Simulation summary

Calculations on monoclinic BaAu₂Al₃ (110) [C2/m, no. 12] (4.2 Å film) with r2SCAN yield a work function Φ of 2.53 eV.
Calculations on Y2Ni2Ga [Immm] with r2SCAN yield a V/N of 18.4 Å³ per atom.
With r2SCAN, we obtain for rhombohedral Ru₄Ir (10-11) [R-3m, no. 166] (9.2 Å film) a near-Fermi-level density of states (DOS, window half-width ≈ 0.2 eV) of 1.234 states/eV per atom.
Calculations on orthorhombic UPb₂ (100) [Cmmm, no. 65] (6.7 Å film) with r2SCAN yield a work function Φ of 3.82 eV.
Calculations on rhombohedral Co₂AuSn₄ [R-3m, no. 166] with MACE-MPA-0 (machine-learned potential) yield a V/N of 19.8 Å³ per atom.
With HSE06, we obtain for tetragonal Sc₃HfCu₂ (110) [P4mm, no. 99] (9.0 Å film) (remark: doubtful) a work function Φ of 3.38 eV.
With PBEsol, we obtain for the neutral Oᵢ defect in monoclinic SnGe₁₁ [Pm, no. 6] (24-atom cell, Sn-rich) a defect formation energy of -1.57 eV.
With r2SCAN, we obtain for the (100) surface of CuO [I4/m] (3.4 Å film) a surface energy of 0.53 J m-2.
With PBEsol, we obtain for tetragonal Hf₅In (110) [P4/mmm, no. 123] (6.6 Å film) a work function Φ of 4.02 eV.
With PBEsol, we obtain for the (10-10) surface of LaCuIn [P-62m] (12.9 Å film) a surface energy of 1.18 J m-2.
Calculations on Pb substituting for Cr (4-fold site) in Cr23C6 [Fm-3m] (1 in 23) with optB86b-vdW (remark: doubtful: it includes the strain energy of another functional's geometry) yield a substitution energy E_sub of 2.25 eV.
Calculations on tetragonal NbVMn₂ (110) [P4/mmm, no. 123] (8.3 Å film) with LDA yield a near-Fermi-level density of states (DOS, window half-width ≈ 0.2 eV) of 0.908 states/eV per atom, a degree of spin polarisation around EF of -8.53 % and a maximum atom-resolved spin moment of 0.799 μB.